First-principles data

1H-AlCaSi, (11-20) facet, 4.2 Å thick film; PBEsol; work function 3.82 eV
Nb in Im-3m, (110) surface, 9.4 Å film; PBEsol; work function 4.59 eV [experiment: work function 4.33 eV ((110) face, photoelectric)]
CuCo in P63/mmc, (10-10) facet, 8.5 Å thick film; RPBE; work function 4.00 eV
FeLiO2 in R-3m, (11-20) facet, 5.6 Å thick film; r2SCAN (remark: doubtful); work function 4.29 eV
S-Al2CuMg, (001) facet, 3.5 Å thick film; PBEsol; work function 4.11 eV
AlSc2, (11-20) thin film, film thickness ~7 Å; PBE; work function 3.80 eV
CoCu2 in I4/mmm, (001) surface, 5.5 Å film; PBEsol; work function 4.84 eV
Sc3BiSe2Te3S, V_Te^{×} defect (next to 3 Sc) in a sheet, 20 atoms/cell; revTPSS (remark: doubtful); work function 4.55 eV
PdTe2 in P-3m1, (10-10) surface, 14.0 Å film; LDA; work function 5.08 eV
Pd3Al2 in I4/mmm, (110) facet, 4.4 Å thick film; PBE; work function 4.63 eV
PbSi2Ge3 in Imm2, (010) surface, 12.2 Å film; PBE; work function 4.44 eV
VTaTe4 in P2/m, sheet, 1 layer; LDA; work function 4.72 eV